First-principles data

detailed balance with unit sticking on optB88-vdW//rev-vdW-DF2 gives HF adsorbed on Mo(321) (remark: the same calculation in rev-vdW-DF2 missed its lab check on binding energies) a log10 of the desorption rate constant in s⁻¹ at 200 °C of 8.8, a log10 of the desorption rate constant in s⁻¹ at 300 °C of 9.8 and a log10 of the desorption rate constant in s⁻¹ at 400 °C of 10.5.